Formula & Theory & Remark & Adsorption energy from the free atom (negative if bound) [eV] \\
\hline
a single Fe adatom on Au(111) & RPBE & the same calculation in r2SCAN+rVV10 missed its lab check on metal adatoms & -2.430 \\
individual Zr atom on an uncovered MgO(100) substrate & GGA-PBEsol & the same calculation in r2SCAN+rVV10 missed its lab check on metal adatoms; functionals disagree on its spin & -2.246 \\
single Au adatom on unpassivated W-terminated WC(0001) & rev-vdW-DF2 & the same calculation in r2SCAN+rVV10 missed its lab check on metal adatoms & -3.766 \\
single Na adatom on Ge(100)-(2×1):H (1 H per Ge dimer atom) & GGA-PBEsol & the same calculation in r2SCAN+rVV10 missed its lab check on metal adatoms; it lies within the top layers, so is no ordinary adatom & -1.199 \\
adsorbed Ir monomer on compressively strained Al(111) (3%, biaxial) & RPBE & the same calculation in r2SCAN+rVV10 missed its lab check on metal adatoms & -6.092 \\
single Na adatom on Si(100)-(2×1):H (1 H per Si dimer atom) & rev-vdW-DF2 & the same calculation in r2SCAN+rVV10 missed its lab check on metal adatoms & -0.891 \\
single Co adatom on the Mo(110) surface whose outermost layer is one-quarter Ga & RPBE & the same calculation in r2SCAN+rVV10 missed its lab check on metal adatoms; the added element's arrangement is assumed & -3.643 \\
a single Bi adatom on monolayer WSe2 & GGA-PBEsol & the same calculation in r2SCAN+rVV10 missed its lab check on metal adatoms; a closer site of lower spin may have been missed & -0.260 \\
adsorbed Au monomer on compressively strained Pt(111) (1.5%, biaxial) & RPBE & the same calculation in r2SCAN+rVV10 missed its lab check on metal adatoms & -2.214 \\
Nb adatom on W(100) & r2SCAN+rVV10 & this method missed its lab check on metal adatoms; the program warned about an electronic state; the slab's magnetism may be an artefact & -7.156 \\
a single Ga adatom on bare GaAs(110) & r2SCAN+rVV10 & this method missed its lab check on metal adatoms & -2.049 \\
individual In atom on an uncovered GaN(10$\bar{1}$0) substrate & r2SCAN+rVV10 & this method missed its lab check on metal adatoms & -2.321 \\